First-principles data

ordered ZnSe0.5Te0.5 [P2/m], constrained to the Mn2SeTe lattice; r2SCAN (remark: doubtful); density of states within about 0.4 eV of the Fermi level 0.286 states/eV per atom
RuCo4Si10 [Immm], +0.75% biaxial strain parallel to (001); LDA; density of states within about 0.4 eV of the Fermi level 0.430 states/eV per atom
HfZr2Ni3 [Amm2], +3.6% [100] uniaxial strain, lateral dimensions fixed; PBEsol; density of states within about 0.4 eV of the Fermi level 0.814 states/eV per atom
Ag3CuAu8 [C222]; r2SCAN (remark: doubtful); density of states within about 0.4 eV of the Fermi level 0.258 states/eV per atom
MoSn3S8 [R-3m], -2.4% biaxial strain parallel to (11-20); PBE; density of states within about 0.4 eV of the Fermi level 0.360 states/eV per atom; spin polarisation near the Fermi level 42.61 %; largest spin moment on one atom 1.250 μB; energy relative to the unstrained cell 7.668 meV/atom; mean in-plane stress, positive in tension -1.977 GPa
InNbTe4 [Imma]; PBEsol; density of states within about 0.4 eV of the Fermi level 0.562 states/eV per atom
ZrTiSiGe [Pm]; PBEsol; density of states within about 0.4 eV of the Fermi level 0.407 states/eV per atom
TaNb5N6 [C2/m], constrained to the TaMo5N6 lattice; LDA; density of states within about 0.4 eV of the Fermi level 0.282 states/eV per atom
RuCu9Al2 [P-3m1], external pressure of 7.5 GPa; LDA; density of states within about 0.4 eV of the Fermi level 0.458 states/eV per atom
HfV4C3 [P63/mmc], +1% uniaxial strain parallel to [0001]; r2SCAN; density of states within about 0.4 eV of the Fermi level 0.669 states/eV per atom; energy relative to the unstrained cell 1.136 meV/atom; uniaxial stress, positive in tension 3.374 GPa
HfZrTi2Nb2N6 [P3m1], +2.4% biaxial strain in the (0001) plane, other dimensions held; PBEsol; density of states within about 0.4 eV of the Fermi level 0.417 states/eV per atom; mean in-plane stress, positive in tension 14.23 GPa
MoV3O8 [C2/m]; PBEsol; density of states within about 0.4 eV of the Fermi level 0.599 states/eV per atom; spin polarisation near the Fermi level 35.98 %; largest spin moment on one atom 0.891 μB
divanadium carbide [Fd-3m]; r2SCAN; density of states within about 0.4 eV of the Fermi level 0.894 states/eV per atom
RbOs2O6 β-pyrochlore, +2% biaxial strain parallel to (001); WC; density of states within about 0.4 eV of the Fermi level 0.608 states/eV per atom
ReAl6 [Cmcm]; TPSS; density of states within about 0.4 eV of the Fermi level 0.247 states/eV per atom
Sn3Hf3P5N3 [P-6], on the lattice of Sn3Ge3P5N3; vdW-DF; density of states within about 0.4 eV of the Fermi level 0.213 states/eV per atom